compound  space group  case  method  remark  density of electronic states g(E) within roughly 0.4 eV on either side of the Fermi level [states/eV per atom]
SiGeS$_2$Se$_2$  P2$_1$/m  -  optB88-vdW  doubtful  0.183
Cr3Co3Ir2  P-6m2  Mo substituting for Co, 1 in 9  DFT-LDA  doubtful: the average over energy may be far from the value at the Fermi level itself, and can even change the other way  1.074